When rhombohedral OsRu8As6 (R-3) is calculated with LDA (remark: doubtful: it includes the strain energy of another functional's geometry), the formation energy is 0.11 eV per atom. We ran r2SCAN on monoclinic YLuGe2O7 (C2) and found that its mean electron effective mass is 0.43 electron masses. When the cubic MgFeRhPt(110) surface (F-43m) (t_film = 6.4 Å) is calculated with HISS (remark: doubtful: the cells may be in different spin or electronic states, so their differences needn't come from the stated change), the net magnetic moment is 1.11 μB per atom. We ran HSE12 on the (010) surface of CaPb2Te3 (Immm) (6.4 Å film) and found that its electron affinity is 2.80 eV.